Computed values

Calculations on an extra Rh atom in amorphous SrTiO3 (charge 0, mean over cells) with HSE06 on r²SCAN geometries (remark: not checked against measurements; a learned potential made the glass) yield an energy barrier to migrate 10 Å from the most stable site of 1.44 eV. With HSE06 on r²SCAN geometries, we obtain for an added Rh atom in a-CaMgSi2O6 (total charge 0, sample mean over the set of cells) (remark: not checked against measurements; a learned potential made the glass; a lower path may be missing) an energy barrier to migrate 10 Å from the most stable site of 1.89 eV. Calculations on an interstitial nickel impurity in amorphous hydrogenated carbon (a-C:H, 36% H) (total charge 0, sample mean over the set of cells) with r2SCAN (remark: not checked against measurements; the glass is a bond-switching model; an electronic state is unsure; a lower path may be missing) yield an energy barrier to migrate 10 Å from the most stable site of 2.57 eV. Calculations on an added Ti atom in a-Si3N4 (total charge +1, sample mean over the set of cells) with r2SCAN (remark: not checked against measurements; a learned potential made the glass; the guest binds to a flaw of the glass in some cells; a lower path may be missing) yield an energy barrier to migrate 10 Å from the most stable site of 4.00 eV. Calculations on an added Ni atom in a-Zr2Al2O7 (total charge +2, sample mean over the set of cells) with DD-PBE0 on r²SCAN geometries (remark: not checked against measurements; a learned potential made the glass) yield an energy barrier to migrate 10 Å from the most stable site of 2.71 eV. With PBEsol on r²SCAN geometries, we obtain for a surplus Rh atom in BPSG with three B and two P atoms per 14 Si atoms (total charge +1, sample mean over the set of cells) (remark: not checked against measurements; the glass is a bond-switching model) an energy barrier to migrate 10 Å from the most stable site of 1.53 eV. Calculations on an extra Rh atom in amorphous SiO2 of low density (charge 0, mean over cells) with r²SCAN+rVV10 on r²SCAN geometries (remark: not checked against measurements; the glass is a bond-switching model) yield an energy barrier to migrate 10 Å from the most stable site of 1.28 eV. With r²SCAN+rVV10 on r²SCAN geometries, we obtain for an added Rh atom in a-Sc2O3 (total charge +1, sample mean over the set of cells) (remark: not checked against measurements; a learned potential made the glass; the glass settles at the lowest site, which raises the barrier) an energy barrier to migrate 10 Å from the most stable site of 2.80 eV.